Calculated properties

## Ni2Al3 in P-3m1, randomly placed interstitial O atoms, 12.0 per 100 lattice sites, begun near sites of Ni, with those atoms pushed between the sites instead
r2SCAN on PBEsol geometries results
remark: not fully relaxed
g(E_F), electronic density of states per atom at the Fermi level: 0.30 states/(eV atom)

## hexagonal Ru in No. 194, randomly distributed substitutional S on Ru sites, defect-to-lattice-site ratio 12.0:100
r2SCAN on PBEsol geometries results
remark: many defects may have changed form on relaxing
g(E_F), electronic density of states per atom at the Fermi level: 0.83 states/(eV atom)

## orthorhombic nickel silicide (NiSi) in No. 62, randomly distributed substitutional Al on Si sites, c = 3.1/100 per lattice site, or 6% relative to Si sites only
r2SCAN on PBEsol geometries results
g(E_F), electronic density of states per atom at the Fermi level: 0.24 states/(eV atom)

## amorphous Ni60Al15O25, melt-quenched, begun with parallel moments
PBEsol results
remark: its elements have begun to separate, so it may depend on the cell's size; a learned potential made the glass
total DOS per atom at the Fermi energy: 1.0 states/(eV atom)

## Co50Ti50 as a non-crystalline solid, melt-quenched, ferromagnetic initial moments
PBEsol results
remark: a learned potential made the glass
total DOS per atom at the Fermi energy: 0.96 states/(eV atom)

## orthorhombic palladium silicide (PdSi) in No. 62, freestanding 1.21-nm-thick (010)-oriented thin film, 7-layer slab
r2SCAN results
g(E_F), electronic density of states per atom at the Fermi level: 0.345 states/(eV atom)

## tetragonal Cu-Al compound CuAl2 in No. 140, randomly distributed substitutional Ti on Al sites, c = 6.2/100 per lattice site, or 9% relative to Al sites only
LDA on PBEsol geometries results
g(E_F), electronic density of states per atom at the Fermi level: 0.41 states/(eV atom)

## cubic zirconium nitride (ZrN) in No. 225, randomly distributed substitutional Mo on Zr sites, c = 12.0/100 per lattice site, or 24% relative to Zr sites only
r2SCAN on PBEsol geometries results
g(E_F), electronic density of states per atom at the Fermi level: 0.24 states/(eV atom)

## cubic tantalum nitride (TaN) in No. 225, suspended 1.02 nm diameter [110]-oriented nanowire, 24 atoms per unit cell, composition Ta12N12
RPBE on rescaled r2SCAN geometries results
g(E_F), electronic density of states per atom at the Fermi level: 0.180 states/(eV atom)

## cubic Rh in No. 225, suspended 1.67 nm diameter [110]-oriented nanowire, 43-atom repeat unit
r2SCAN results
remark: magnetic here, unlike the bulk, perhaps spuriously; functionals differ widely on its moments
g(E_F), electronic density of states per atom at the Fermi level: 1.42 states/(eV atom)

## W in Im-3m, randomly placed Hf atoms on W sites, 3.0 per 100 lattice sites
r2SCAN on PBEsol geometries results
g(E_F), electronic density of states per atom at the Fermi level: 0.39 states/(eV atom)

## Ta in Im-3m, randomly placed I atoms on Ta sites, 6.0 per 100 lattice sites
LDA on PBEsol geometries results
g(E_F), electronic density of states per atom at the Fermi level: 1.1 states/(eV atom)

## Re in P63/mmc, free-standing 0.45 nm thick (0001) film, 2 atomic layers
r2SCAN results
g(E_F), electronic density of states per atom at the Fermi level: 1.16 states/(eV atom)

## Cu in Fm-3m, free-standing 1.14 nm thick (110) film, 9 atomic layers, with 5.5 O atoms/nm² adsorbed in an ordered layer on the top face
r2SCAN results
N(E_F) per atom of the conductor: 0.292 states/(eV atom)

## cubic Ir in No. 225, randomly distributed substitutional Ta on Ir sites, defect-to-lattice-site ratio 2.9:100
PBEsol results
g(E_F), electronic density of states per atom at the Fermi level: 0.88 states/(eV atom)

## cubic tantalum carbide (TaC) in No. 225, freestanding 0.47-nm-thick (110)-oriented thin film, 3-layer slab
r2SCAN results
remark: magnetic here, unlike the bulk, perhaps spuriously
g(E_F), electronic density of states per atom at the Fermi level: 0.403 states/(eV atom)